DFT results

At the r2SCAN level, a Zn atom (with a share of the trapped electrons; neighbours O at 1.91 and 1.93 Å; nearest metal In at 2.61 Å; 1.48 Å from the defect) at an O vacancy holding one H (charge -1; as H on metal; the missing O was bonded to 2 In and 1 Ga; nearest metals Zn at 1.5 Å, In at 1.9 Å, Zn at 2.1 Å, Zn at 2.6 Å and Ga at 3.0 Å) in amorphous InGaZnO4 (cooled at 270 K/ps) (remark: a learned potential made the glass; metals trap two of the electrons, and in HSE06 such forms are almost never as stable as charge +1; includes a lasting rearrangement of the glass) shows an additional s electron count in the atom's sphere compared with its defect-free value of 0.12.